Computed values

Crystal & Case & Functional & Remark & Result \\
\hline
Si–N bond cleavage by H3PO4 together with H3O⁺ in the silicon nitride cluster model Si(NHSiH3)(NH2)2-NH2 in aqueous solution & 3 further explicit waters, etchant at 1 mol/L, its parts already together, associative path & ωB97M-V/SMD//B3LYP-D4 & this method missed its lab check & electronic energy ΔE of the prereaction complex referenced to the free reactants -121.0 kJ mol⁻¹; electronic energy of the first saddle point (Si–O bond formation) measured from the separated reactants -113.6 kJ mol⁻¹; electronic energy of the first intermediate (adduct) relative to the separated reactants -189.2 kJ mol⁻¹; electronic energy of the adduct intermediate IM2 with respect to the separated reactants -186.6 kJ mol⁻¹; relative electronic energy of TS2 (Si-N scission, separated reactants as zero) -144.9 kJ mol⁻¹; electronic energy of the post-reaction complex with respect to the separated reactants -263.1 kJ mol⁻¹ \\
the aqueous cleavage of the Si-O bond of Si(OSiH3)2(OH)-OH (a cluster model of SiO2) by H2F3⁻ & 3 further explicit waters, etchant at 1 mol/L, associative path & ωB97M-V/SMD//B3LYP-D4 & this method missed its lab check & electronic energy ΔE of the prereaction complex referenced to the free reactants -57.7 kJ mol⁻¹; ΔE_el(separated reactants → TS1, Si–F formation + H transfer) -27.1 kJ mol⁻¹; E_elec rel. to isolated reactants (INT, adduct) -64.1 kJ mol⁻¹; relative electronic energy of TS2 (Si-O scission, separated reactants as zero) -51.9 kJ mol⁻¹; electronic energy of the post-reaction complex with respect to the separated reactants -63.4 kJ mol⁻¹ \\
HF/H3O⁺ cleavage of the Si-O bond in Si(CF3)(OH)2-OSiH3, a cluster model of a low-k film or silane monolayer, in aqueous solution & 3 further explicit waters, etchant at 1 mol/L, its parts already together, associative path & ωB97M-V/SMD//B3LYP-D4 & this method missed its lab check & electronic energy ΔE of the prereaction complex referenced to the free reactants -42.9 kJ mol⁻¹; ΔE_el(separated reactants → TS1, Si–F formation + H transfer) -34.2 kJ mol⁻¹; electronic energy of the first intermediate (adduct) relative to the separated reactants -64.2 kJ mol⁻¹; relative electronic energy of TS2 (H transfer, separated reactants as zero) -49.6 kJ mol⁻¹; electronic energy of the adduct intermediate IM2 with respect to the separated reactants -55.8 kJ mol⁻¹; ΔE(TS3, Si–O cleavage) relative to isolated reactants -47.8 kJ mol⁻¹ \\
aqueous reaction of OH⁻ and N(CH3)4⁺ with Si(NHSiH3)(NH2)2-NHSiH3 (a model cluster for Si3N4) that breaks the Si–N bond & 3 further explicit waters, etchant at 1 mol/L, its parts already together, associative path & ωB97M-V/SMD//B3LYP-D4 & this method missed its lab check & electronic energy ΔE of the prereaction complex referenced to the free reactants -45.5 kJ mol⁻¹; electronic energy of the first saddle point (Si–O bond formation) measured from the separated reactants -17.5 kJ mol⁻¹; electronic energy of the first intermediate (adduct) relative to the separated reactants -54.8 kJ mol⁻¹; relative electronic energy of TS2 (H transfer, separated reactants as zero) -17.4 kJ mol⁻¹; electronic energy of the adduct intermediate IM2 with respect to the separated reactants -23.0 kJ mol⁻¹; ΔE_elec of the adduct intermediate Int3 vs. separated reactants -34.7 kJ mol⁻¹ \\
the aqueous cleavage of the Ta-O bond of TaO(OH)2-OTaO(OH)2 (a cluster model of Ta2O5) by OH⁻ & 3 further explicit waters, etchant at 1 mol/L, hydrolysis & ωB97M-V/SMD//B3LYP-D4 & this method missed its lab check; includes the metal's uptake of water; the metal may hold too few waters; forms with a further bridge, which can be much lower, were left out & electronic energy ΔE of the prereaction complex referenced to the free reactants -223.9 kJ mol⁻¹; transition-state electronic energy for Ta–O bond cleavage relative to separated reactants -172.8 kJ mol⁻¹; electronic energy of the post-reaction complex with respect to the separated reactants -178.2 kJ mol⁻¹ \\
the aqueous cleavage of the Sn-O bond of Sn(CH3)(OH)2-OSn(OH)2CH3 (a cluster model of a tin-oxo resist) by HCl & 3 further explicit waters, etchant at 1 mol/L, its parts already together, a path on which the metal first binds the new group & ωB97M-V/SMD//B3LYP-D4 & this method missed its lab check; includes the metal's uptake of water; the metal may hold too few waters; forms with a further bridge, which can be much lower, were left out & electronic energy ΔE of the prereaction complex referenced to the free reactants -111.9 kJ mol⁻¹; electronic energy of the first saddle point (Sn–Cl bond formation) measured from the separated reactants -106.0 kJ mol⁻¹ \\
aqueous oxidation of the Si-Si bond of SiH-Si under the dimer of a nine-atom cage cut from Si(100) and capped with H (a cluster model of silicon) by peracetic acid & 3 further explicit waters, etchant at 1 mol/L, multistep oxidation & ωB97M-V/SMD//B3LYP-D4 & this method missed its lab check & electronic energy ΔE of the prereaction complex referenced to the free reactants -33.1 kJ mol⁻¹; E(Int) − E(separated reactants), bond intact 32.6 kJ mol⁻¹; electronic energy of the second transition state relative to the separated reactants (Si-O forms, Si-Si breaks and O-O breaks) 56.0 kJ/mol; electronic energy of the post-reaction complex with respect to the separated reactants -515.8 kJ mol⁻¹ \\
the aqueous oxidation of the Ge-Ge bond of GeH(GeH3)2-GeH3 (a cluster model of germanium) by H2O2 with F⁻ & 3 further explicit waters, etchant at 1 mol/L, its parts already together, one-step oxidation & ωB97M-V/SMD//B3LYP-D4 & this method missed its lab check & electronic energy ΔE of the prereaction complex referenced to the free reactants -28.8 kJ mol⁻¹; electronic energy of the transition state relative to the separated reactants (2 Ge-O bonds form, Ge-Ge breaks, O-O breaks and H transfer) 113.7 kJ/mol; electronic energy of the post-reaction complex with respect to the separated reactants -370.8 kJ mol⁻¹ \\
aqueous cleavage of the Si-Sb bond of Si(OH)3-SbH2 (a cluster model of antimony-doped silicon) by F⁻ & 3 further explicit waters, etchant at 1 mol/L, associative path & ωB97M-V/SMD//B3LYP-D4 & this method missed its lab check & electronic energy ΔE of the prereaction complex referenced to the free reactants -58.3 kJ mol⁻¹; electronic energy of the first saddle point (Si–F bond formation) measured from the separated reactants -41.7 kJ mol⁻¹; electronic energy of the first intermediate (adduct) relative to the separated reactants -61.3 kJ mol⁻¹; INT2 electronic energy relative to infinitely separated reactants (bond broken, new substituent on the central atom) -90.5 kJ mol⁻¹; relative electronic energy of TS3 (H transfer, separated reactants set to zero) -48.4 kJ mol⁻¹; electronic energy of the post-reaction complex with respect to the separated reactants -119.9 kJ mol⁻¹ \\
aqueous-phase oxidation of Al(OH)2(H2O)-PH2 (a model cluster for AlP) with Br2 at the Al-P bond & 3 further explicit waters, etchant at 1 mol/L, multistep oxidation & ωB97M-V/SMD//B3LYP-D4 & this method missed its lab check; includes the metal's uptake of water; the metal may hold too few waters & electronic energy ΔE of the prereaction complex referenced to the free reactants -63.4 kJ mol⁻¹; electronic energy of the intermediate relative to the separated reactants (with the bond whole and no new group other than water on the metal after the oxidant has split) -286.1 kJ/mol; electronic energy of the post-reaction complex with respect to the separated reactants -436.8 kJ mol⁻¹ \\
Si-O hydrolysis step in acidic wet etching of SiO2 (modeled by the Si(OSiH3)F2-OSiH3 cluster) with aqueous H3O⁺ & no further explicit waters, etchant at 1 mol/L, associative path & ωB97M-V/SMD//B3LYP-D4 & this method missed its lab check; a structure keeps a stray imaginary mode; with so few waters the separated reactants lie too high, so the etchant seems too reactive & electronic energy ΔE of the prereaction complex referenced to the free reactants -12.7 kJ mol⁻¹ \\
Si(OH)3-Si(GeH3)3/H2O etch reaction (SiGe cluster model, Si-Si bond breaking, aqueous) & 3 further explicit waters, in pure water, direct path with no adduct & ωB97M-V/SMD//B3LYP-D4 & this method missed its lab check & electronic energy ΔE of the prereaction complex referenced to the free reactants -53.5 kJ mol⁻¹; electronic energy of the first transition state relative to the separated reactants (Si-O forms, Si-Si breaks and H transfer) 35.0 kJ/mol; ΔE_el(INT, bond cleaved, new group on the central atom) vs. separated reactants -7.0 kJ mol⁻¹; relative electronic energy of TS2 (H transfer, separated reactants as zero) 3.9 kJ mol⁻¹; electronic energy of the post-reaction complex with respect to the separated reactants -135.9 kJ mol⁻¹ \\
Si(OSiH3)2(SiH3)-H cluster (model of silicon's native oxide) with its Si-H bond oxidized by H2O2 and HF in aqueous solution & 3 further explicit waters, etchant at 1 mol/L, its parts already together, multistep oxidation & ωB97M-V/SMD//B3LYP-D4 & this method missed its lab check & electronic energy ΔE of the prereaction complex referenced to the free reactants -24.2 kJ mol⁻¹; ΔE_el(separated reactants → TS1, Si–O formation + H transfer) 13.8 kJ mol⁻¹; E_elec rel. to isolated reactants (INT, adduct) 11.0 kJ mol⁻¹; TS2 electronic energy relative to separated reactants (H-O forms, Si-H breaks, O-O breaks, H transfer) 74.4 kJ mol⁻¹; electronic energy of the post-reaction complex with respect to the separated reactants -496.3 kJ mol⁻¹ \\
aqueous cleavage of the Hf-O bond of Hf(OH)3-OY(OH)2(H2O) (a cluster model of doped or mixed HfO2) by F⁻ & 3 further explicit waters, etchant at 1 mol/L, a path on which the metal first binds the new group & ωB97M-V/SMD//B3LYP-D4 & this method missed its lab check; includes the metal's uptake of water; the metal may hold too few waters; forms with a further bridge, which can be much lower, were left out & electronic energy ΔE of the prereaction complex referenced to the free reactants -174.2 kJ mol⁻¹; electronic energy of the first saddle point (Hf–F bond formation) measured from the separated reactants -148.8 kJ mol⁻¹; electronic energy of the post-reaction complex with respect to the separated reactants -159.2 kJ mol⁻¹ \\
aqueous cleavage of the Si-Si bond of Si(OH)-Si at a corner of a ten-atom cage cut from silicon and capped with H, as on a (111) face (a cluster model of silicon) by water (helped by NH3) & 3 further explicit waters, etchant at 1 mol/L, direct path with no adduct & ωB97M-V/SMD//B3LYP-D4 & this method missed its lab check & electronic energy ΔE of the prereaction complex referenced to the free reactants -48.5 kJ mol⁻¹; electronic energy of the first transition state relative to the separated reactants (Si-O forms, Si-Si breaks and H transfer) -2.8 kJ/mol; ΔE_el(INT, bond cleaved, new group on the central atom) vs. separated reactants -27.0 kJ mol⁻¹; relative electronic energy of TS2 (H transfer, separated reactants as zero) 0.6 kJ mol⁻¹; electronic energy of the post-reaction complex with respect to the separated reactants -108.4 kJ mol⁻¹ \\
the aqueous cleavage of the Ti-O bond of Ti(OH)3-OTi(OH)3 (a cluster model of TiO2) by acid hydrolysis with H3O⁺ & 2 further explicit waters, etchant at 1 mol/L, hydrolysis & ωB97M-V/SMD//B3LYP-D4 & this method missed its lab check; includes the metal's uptake of water; the metal may hold too few waters; forms with a further bridge, which can be much lower, were left out & electronic energy ΔE of the prereaction complex referenced to the free reactants -96.1 kJ mol⁻¹; transition-state electronic energy for Ti–O bond cleavage relative to separated reactants -59.5 kJ mol⁻¹; electronic energy of the post-reaction complex with respect to the separated reactants -63.1 kJ mol⁻¹ \\
H2O2 oxidation of the Si–H bond of the Si model cluster SiH(SiH3)(OH)–H in water & 3 further explicit waters, etchant at 1 mol/L, multistep oxidation & ωB97M-V/SMD//B3LYP-D4 & this method missed its lab check & electronic energy ΔE of the prereaction complex referenced to the free reactants -32.0 kJ mol⁻¹; ΔE_el(separated reactants → TS1, Si–O formation + H transfer) 19.1 kJ mol⁻¹; E_elec rel. to isolated reactants (INT, adduct) 18.6 kJ mol⁻¹; TS2 electronic energy relative to separated reactants (H-O forms, Si-H breaks, O-O breaks, H transfer) 69.7 kJ mol⁻¹; electronic energy of the post-reaction complex with respect to the separated reactants -487.6 kJ mol⁻¹ \\
neutral aqueous hydrolysis of In(OH)2(H2O)–AsH2 (a cluster mimicking InAs) at the In–As bond & 4 further explicit waters, in pure water, hydrolysis & ωB97M-V/SMD//B3LYP-D4 & this method missed its lab check; includes the metal's uptake of water; the metal may hold too few waters & electronic energy ΔE of the prereaction complex referenced to the free reactants -74.4 kJ mol⁻¹; electronic energy of TS1 relative to separated reactants, H transfer 39.4 kJ mol⁻¹; electronic energy of the intermediate relative to the separated reactants (with the bond whole and no new group other than water on the metal) -18.5 kJ/mol; relative electronic energy of TS2 (In-As scission, separated reactants as zero) -17.0 kJ mol⁻¹; electronic energy of the post-reaction complex with respect to the separated reactants -20.3 kJ mol⁻¹ \\
the aqueous oxidation of the Ga-As bond of Ga(OH)2(H2O)-AsH2 (a cluster model of GaAs) by Cl2 & 3 further explicit waters, etchant at 1 mol/L, multistep oxidation & ωB97M-V/SMD//B3LYP-D4 & this method missed its lab check; includes the metal's uptake of water; the metal may hold too few waters & electronic energy ΔE of the prereaction complex referenced to the free reactants -64.4 kJ mol⁻¹; electronic energy of the intermediate relative to the separated reactants (with the bond whole and no new group other than water on the metal after the oxidant has split) -275.9 kJ/mol; electronic energy of the second transition state relative to the separated reactants (Ga-Cl forms and Ga-As breaks) -269.0 kJ/mol; electronic energy of the post-reaction complex with respect to the separated reactants -380.2 kJ mol⁻¹ \\
scission of the B–O bond in the borosilicate glass model cluster B(OH)F-OSi(OH)3 by aqueous H2PO4⁻ & 3 further explicit waters, etchant at 1 mol/L, associative path & ωB97M-V/SMD//B3LYP-D4 & this method missed its lab check & electronic energy ΔE of the prereaction complex referenced to the free reactants -62.8 kJ mol⁻¹; E_elec rel. to isolated reactants (INT, adduct) -92.1 kJ mol⁻¹; E_elec(TS2, B–O breaking and H transfer) − E_elec(separated reactants) -49.4 kJ mol⁻¹; electronic energy of the post-reaction complex with respect to the separated reactants -76.5 kJ mol⁻¹ \\
hydrolytic B-O cleavage of B(OH)2-OSi(OH)3 (a cluster representing borosilicate glass) by aqueous acid (H3O⁺) & 6 further explicit waters, etchant at 1 mol/L, associative path & ωB97M-V/SMD//B3LYP-D4 & this method missed its lab check; probably too high, as the hydronium must stay beside the bond & electronic energy ΔE of the prereaction complex referenced to the free reactants -56.1 kJ mol⁻¹; electronic energy of the first saddle point (B–O bond formation) measured from the separated reactants -21.4 kJ mol⁻¹; electronic energy of the first intermediate (adduct) relative to the separated reactants -38.1 kJ mol⁻¹; relative electronic energy of TS2 (2 H transfers, separated reactants as zero) -17.6 kJ mol⁻¹; electronic energy of the adduct intermediate IM2 with respect to the separated reactants -19.1 kJ mol⁻¹; electronic energy of TS3 (B–O bond cleavage and H transfer) relative to separated reactants -12.6 kJ mol⁻¹ \\
aqueous cleavage of the Si-Si bond of Si(OH)-Si at a corner of a ten-atom cage cut from silicon and capped with H, as on a (111) face (a cluster model of silicon) by F⁻ with NH4⁺ & 3 further explicit waters, etchant at 1 mol/L, its parts already together, associative path & ωB97M-V/SMD//B3LYP-D4 & this method missed its lab check & electronic energy ΔE of the prereaction complex referenced to the free reactants -50.0 kJ mol⁻¹; electronic energy of the first saddle point (Si–F bond formation) measured from the separated reactants -22.6 kJ mol⁻¹; electronic energy of the first intermediate (adduct) relative to the separated reactants -33.6 kJ mol⁻¹; INT2 electronic energy relative to infinitely separated reactants (bond broken, new substituent on the central atom) -20.3 kJ mol⁻¹; relative electronic energy of TS3 (H transfer, separated reactants set to zero) 16.7 kJ mol⁻¹; electronic energy of the post-reaction complex with respect to the separated reactants -97.9 kJ mol⁻¹ \\
wet-etch reaction in which liquid water breaks the Si-Si bond of silicon modeled as a Si(SiH3)F2-SiH3 cluster & 2 further explicit waters, in pure water, associative path & ωB97M-V/SMD//B3LYP-D4 & this method missed its lab check & electronic energy ΔE of the prereaction complex referenced to the free reactants -33.0 kJ mol⁻¹; ΔE_el(separated reactants → TS1, Si–O formation + H transfer) 12.1 kJ mol⁻¹; E_elec rel. to isolated reactants (INT, adduct) -21.5 kJ mol⁻¹; second-TS electronic energy referenced to the separated reactants, Si-Si breaks with 2 H transferred 40.6 kJ mol⁻¹; electronic energy of the post-reaction complex with respect to the separated reactants -146.1 kJ mol⁻¹ \\
F⁻-mediated oxidation of the Si-Si linkage of cluster Si(SiH3)2F-SiH3 (silicon model) by H2O2 in H2O & 3 further explicit waters, etchant at 1 mol/L, its parts already together, multistep oxidation & ωB97M-V/SMD//B3LYP-D4 & this method missed its lab check & electronic energy ΔE of the prereaction complex referenced to the free reactants -55.9 kJ mol⁻¹; ΔE_el(separated reactants → TS1, Si–O formation + H transfer) -29.3 kJ mol⁻¹; E_elec rel. to isolated reactants (INT, adduct) -32.5 kJ mol⁻¹; electronic energy of the second transition state relative to the separated reactants (Si-O forms, Si-Si breaks, O-O breaks and 2 H transfers) 4.1 kJ/mol; electronic energy of the post-reaction complex with respect to the separated reactants -586.6 kJ mol⁻¹ \\
aqueous cleavage of the Si-N bond of Si(OSi(OH)3)(OH)2-NHSiH3 (a cluster model of nitride with silica on it) by F⁻ with NH4⁺ & 3 further explicit waters, etchant at 1 mol/L, its parts already together, associative path & ωB97M-V/SMD//B3LYP-D4 & this method missed its lab check & electronic energy ΔE of the prereaction complex referenced to the free reactants -75.7 kJ mol⁻¹; electronic energy of the first saddle point (Si–F bond formation) measured from the separated reactants -51.1 kJ mol⁻¹; electronic energy of the first intermediate (adduct) relative to the separated reactants -83.5 kJ mol⁻¹; relative electronic energy of TS2 (H transfer, separated reactants as zero) -41.2 kJ mol⁻¹; electronic energy of the adduct intermediate IM2 with respect to the separated reactants -78.2 kJ mol⁻¹; relative electronic energy of TS3 (H transfer, separated reactants set to zero) -58.7 kJ mol⁻¹ \\
Si–C bond cleavage in the low-k organosilicate cluster model Si(OSiH3)(OH)2–CH3 by two HF molecules in aqueous solution & 3 further explicit waters, etchant at 1 mol/L, its parts already together, associative path & ωB97M-V/SMD//B3LYP-D4 & this method missed its lab check & electronic energy ΔE of the prereaction complex referenced to the free reactants -36.4 kJ mol⁻¹; electronic energy of TS1 (Si–F bond formation and 2 H transfers) relative to the separated reactants 4.1 kJ mol⁻¹; E_elec rel. to isolated reactants (INT, adduct) -22.8 kJ mol⁻¹; E_elec of transition state TS2 (Si–C cleavage with 2-fold H transfer) relative to the sum of the isolated reactant energies 96.8 kJ mol⁻¹; electronic energy of the post-reaction complex with respect to the separated reactants -138.6 kJ mol⁻¹ \\
H3PO4-mediated Si–N bond cleavage in the Si(OH)3-NH2 cluster model of SiN_x in water & no further explicit waters, etchant at 1 mol/L, associative path & ωB97M-V/SMD//B3LYP-D4 & this method missed its lab check & electronic energy ΔE of the prereaction complex referenced to the free reactants -77.4 kJ mol⁻¹; electronic energy of the first saddle point (Si–O bond formation) measured from the separated reactants -67.7 kJ mol⁻¹; E_elec rel. to isolated reactants (INT, adduct) -111.7 kJ mol⁻¹; relative electronic energy of TS2 (Si-N scission, separated reactants as zero) -68.2 kJ mol⁻¹; electronic energy of the post-reaction complex with respect to the separated reactants -143.3 kJ mol⁻¹ \\
scission of the Si–O bond in the borosilicate glass model cluster Si(OH)3-OB(OH)2 by aqueous H2PO4⁻ & 3 further explicit waters, etchant at 1 mol/L, associative path & ωB97M-V/SMD//B3LYP-D4 & this method missed its lab check & electronic energy ΔE of the prereaction complex referenced to the free reactants -65.4 kJ mol⁻¹; electronic energy of the first saddle point (Si–O bond formation) measured from the separated reactants -39.6 kJ mol⁻¹; E_elec rel. to isolated reactants (INT, adduct) -44.5 kJ mol⁻¹; E_elec(TS2, Si–O breaking and H transfer) − E_elec(separated reactants) -13.0 kJ mol⁻¹; electronic energy of the post-reaction complex with respect to the separated reactants -65.9 kJ mol⁻¹ \\
the aqueous cleavage of the Si-N bond of Si(NHSiH3)2(OH)-NHSiH3 (a cluster model of silicon nitride) by H2O2 (keeping its O-O bond) & 3 further explicit waters, etchant at 1 mol/L, associative path & ωB97M-V/SMD//B3LYP-D4 & this method missed its lab check & electronic energy ΔE of the prereaction complex referenced to the free reactants -41.6 kJ mol⁻¹; electronic energy of the first saddle point (Si–O bond formation) measured from the separated reactants 25.1 kJ mol⁻¹; E_elec rel. to isolated reactants (INT, adduct) -38.8 kJ mol⁻¹; relative electronic energy of TS2 (Si-N scission, separated reactants as zero) -27.4 kJ mol⁻¹; electronic energy of the post-reaction complex with respect to the separated reactants -55.2 kJ mol⁻¹ \\
the aqueous cleavage of the Si-N bond of Si(NH2)F2-NHSiH3 (a cluster model of silicon nitride) by H3PO4 with H3O⁺ & 3 further explicit waters, etchant at 1 mol/L, its parts already together, associative path & ωB97M-V/SMD//B3LYP-D4 & this method missed its lab check & electronic energy ΔE of the prereaction complex referenced to the free reactants -55.3 kJ mol⁻¹; electronic energy of the first intermediate (adduct) relative to the separated reactants -112.4 kJ mol⁻¹; relative electronic energy of TS2 (H transfer, separated reactants as zero) -79.9 kJ mol⁻¹; electronic energy of the adduct intermediate IM2 with respect to the separated reactants -123.7 kJ mol⁻¹; electronic energy change from the separated reactants to the third transition state, in which a new Si–O bond is formed -108.9 kJ mol⁻¹; ΔE_elec of the adduct intermediate Int3 vs. separated reactants -176.2 kJ mol⁻¹ \\
oxidation in aqueous solution of the Si-Si bond in Si(OH)2-Si on an edge of a ten-silicon-atom cage capped with H, mimicking a (100) face, by H2O2 together with HF & 3 further explicit waters, etchant at 1 mol/L, its parts already together, multistep oxidation & ωB97M-V/SMD//B3LYP-D4 & this method missed its lab check & electronic energy ΔE of the prereaction complex referenced to the free reactants -47.1 kJ mol⁻¹; ΔE_el(separated reactants → TS1, Si–O formation + H transfer) 4.5 kJ mol⁻¹; E_elec rel. to isolated reactants (INT, adduct) -1.2 kJ mol⁻¹; electronic energy of the second transition state relative to the separated reactants (Si-O forms, Si-Si breaks, O-O breaks and 2 H transfers) 24.4 kJ/mol; electronic energy of the post-reaction complex with respect to the separated reactants -569.8 kJ mol⁻¹ \\
NH3-assisted oxidation by H2O2 in water of the Si-Ge bond in a SiH(GeH3)(OH)-GeH3 cluster representing SiGe & 3 further explicit waters, etchant at 1 mol/L, its parts already together, multistep oxidation & ωB97M-V/SMD//B3LYP-D4 & this method missed its lab check & electronic energy ΔE of the prereaction complex referenced to the free reactants -44.6 kJ mol⁻¹; ΔE_el(separated reactants → TS1, Si–O formation + H transfer) -15.7 kJ mol⁻¹; E_elec rel. to isolated reactants (INT, adduct) -40.1 kJ mol⁻¹; E_el(TS2) − E_el(separated reactants) for Ge-O bond formation, Si-Ge and O-O bond cleavage and H transfer -19.7 kJ mol⁻¹; electronic energy of the post-reaction complex with respect to the separated reactants -500.0 kJ mol⁻¹ \\